Computed values

Calculations on a full inhibitor layer of octylphosphonic acid (bound by OctPO3H2 + OH* → PC8H17O3* + H* + H2O) on amorphous HfO2 surface with an OH density of 6.7 nm⁻² (lateral cell area 1.19 nm², 5.0 molecules per square nanometre) with r²SCAN+rVV10 (remark: one patch of a glass that a learned potential made; sensitive to the site; some protons have moved; the first product reacted further) yield an average O-Hf distance in the surface bonds of 2.20 angstrom, a mean Bader (QTAIM) charge of a molecule's largest adsorbed fragment of -0.86 e and a dipole moment change per cell with respect to the uninhibited surface (positive end outward = positive) of -0.27 e Å.